Simulation summary

Task: estimate the HSE06 hybrid DFT result for Nb on Ga's site in wurtzite GaN (P63mc) (charge +1, spin 1/2, about C1 symmetry, nucleus: Ga with 4 N at 1.93 to 1.98 Å, 3.16 Å from the atom with the most spin) (remark: the isotropic part lacks core polarization).
Answer: A_iso(⁶⁹Ga) 79.0 MHz and b(⁶⁹Ga) (axial hf term, A∥ = a + 2b) 2.79 MHz

Task: estimate the PBEsol on HSE06 geometries result for the V_Ga–S_O complex in β-gallium sesquioxide (C2/m) (charge 0, spin 1/2, on the Ga site with 4 O at a mean 1.84 Å and the O site with 3 Ga at a mean 1.87 Å, about C1 symmetry, nucleus: Ga with 6 O at 1.95 to 2.13 Å, 3.43 Å from the atom with the most spin) (remark: a lower, rearranged state exists; the isotropic part lacks core polarization).
Answer: A_iso(⁶⁹Ga) -25.0 MHz and b(⁶⁹Ga) (axial hf term, A∥ = a + 2b) 0.31 MHz

Q: What does r²SCAN on HSE06 geometries give for the Ga_As–As_Ga complex in zinc blende gallium monoarsenide (F-43m) (charge -1, spin 1/2, about C3v symmetry, nucleus: Ga with 3 Ga at 2.39 Å and 1 As at 2.49 Å, part of the defect, 4.03 Å from the atom with the most spin) (remark: this charge is never the stable one; the isotropic part lacks core polarization; in a test radical the isotropic part was over 25% off the all-electron value)?
A: The A_iso(⁶⁹Ga) is -21.2 MHz and the b(⁶⁹Ga) (axial hf term, A∥ = a + 2b) is 9.71 MHz.